Computed values

SrPtCuZn [#160] by HSE12s (remark: doubtful) -> density of states within about 0.4 eV of the Fermi level 0.320 states/eV per atom
TaNi$_{4}$Ga [#12], (010) facet, slab thickness = 11.7 Å by DFT (r2SCAN) -> density of states within about 0.2 eV of the Fermi level 0.659 states/eV per atom